Task: estimate the LAK with a full core hole on r2SCAN geometries result for an O atom (neighbours Ga at 1.81 Å (which has 4 O), Zn at 1.97 Å (4 O), In at 2.08 Å (6 O)) in InGaZnO₄ in the amorphous phase (quenched sample no. 6, free of defects, convolved with a 1 eV broadening function, energies calibrated on the observed peak of ZnO) (remark: not checked against measurements; a learned potential made the glass).
Answer: oxygen K-edge photoabsorption cross section at peak 1 of 4 0.87 Mb, O K-edge XANES peak height (absolute cross section, 2nd of 4 peaks) 0.96 Mb, photoabsorption cross-section σ at the 3rd of 4 O K-edge peaks 0.76 Mb and absolute height of the 4th of 4 oxygen K-edge XAS peaks 0.40 Mb